Computed values

Al7ScN8 (space group Cm), Ge_{Sc} defect, ordered compound, μi set to the pure elements | r²SCAN with HSE06 band edges (remark: not checked against measurements) | defect formation enthalpy with the Fermi energy at midgap 2.35 eV | preferred defect charge q with the electron chemical potential at mid-gap 1 e
Al at the (11-23)[1-100] symmetric tilt grain boundary of hcp Ru, solute concentration at the boundary of 1 atom/0.83 nm² | RPBE (remark: the same calculation in r2SCAN missed its lab check) | segregation energy at the preferred site with respect to the substitutional position in bulk Ru (negative = exothermic) -0.75 eV
tungstenite (WS2) (space group P63/mmc), Pd_{W} defect | r²SCAN+rVV10 | Q_Bader(Pd), q = +1 0.34 e | Q_Bader(Pd), q = -1 0.34 e | Q_Bader(Pd), q = -2 0.33 e
pristine Si(001)(2×1), band of the antisymmetric B-H stretch of BH2 bonded to two Ge (one mode per cell) at the reacting site after the step BH3(g) → BH2* + H* (at the two atoms of one dimer (bare Ge and bare Ge)), computational cell 2.4 nm² in area | r²SCAN+rVV10 (remark: the product may have lower forms) | ⟨d⟩ of the stretching bonds 1.198 Å | bond-projected interatomic force constant in Cartesian coordinates 21.3 eV/Å²